Simulation summary

At the PET-OMat-S (machine-learned potential) level, LiLaPd (P-62m) shows an elastic constant C44 of 22.89 GPa, a Poisson's ratio (Hill average) of 0.325, a longitudinal speed of sound in a polycrystal of 3.450 km/s, a transverse speed of sound in a polycrystal of 1.758 km/s and an elastic Debye temperature of 207.2 K.
According to PET-MAD-S 1.6 (machine-learned potential), ordered PbCdSe0.5Te1.5 (I4/mmm) has an elastic constant C44 of 14.94 GPa, a Poisson's ratio (Hill average) of 0.275, a longitudinal speed of sound in a polycrystal of 3.161 km/s, a transverse speed of sound in a polycrystal of 1.761 km/s and an elastic Debye temperature of 186.9 K.
At the MACE-MPA-0 (machine-learned potential) level, Ge7S5SeTe (R3m) shows an elastic constant C44 of 21.36 GPa, a Poisson's ratio (Hill average) of 0.307, a longitudinal speed of sound in a polycrystal of 3.513 km/s, a transverse speed of sound in a polycrystal of 1.853 km/s and an elastic Debye temperature of 218.3 K.
According to PET-OMat-S (machine-learned potential), Ta8Ge (I4/mmm) has an elastic constant C44 of 72.60 GPa, a Poisson's ratio (Hill average) of 0.377, a longitudinal speed of sound in a polycrystal of 3.950 km/s, a transverse speed of sound in a polycrystal of 1.754 km/s and an elastic Debye temperature of 225.0 K.
At the MACE-MPA-0 (machine-learned potential) level, Ni8Si (I4/mmm) shows an elastic constant C44 of 126.2 GPa, a Poisson's ratio (Hill average) of 0.323, a longitudinal speed of sound in a polycrystal of 6.144 km/s, a transverse speed of sound in a polycrystal of 3.143 km/s and an elastic Debye temperature of 473.8 K.
At the SevenNet-l3i5 (machine-learned potential) level, BaAl2Zr2O8 (P-3) shows an elastic constant C44 of 19.67 GPa, a Poisson's ratio (Hill average) of 0.336, a longitudinal speed of sound in a polycrystal of 5.174 km/s, a transverse speed of sound in a polycrystal of 2.569 km/s and an elastic Debye temperature of 325.2 K.
At the PET-OMat-S (machine-learned potential) level, Cr2PtPdNi2 (P4/mmm) (remark: not the ground state) shows an elastic constant C44 of 130.3 GPa, a Poisson's ratio (Hill average) of 0.281, a longitudinal speed of sound in a polycrystal of 5.307 km/s, a transverse speed of sound in a polycrystal of 2.928 km/s and an elastic Debye temperature of 417.2 K.
According to SevenNet-0 (machine-learned potential), Zr2RuNiBi2 (I-42d) has an elastic constant C44 of 14.94 GPa, a Poisson's ratio (Hill average) of 0.415, a longitudinal speed of sound in a polycrystal of 3.817 km/s, a transverse speed of sound in a polycrystal of 1.451 km/s and an elastic Debye temperature of 175.6 K.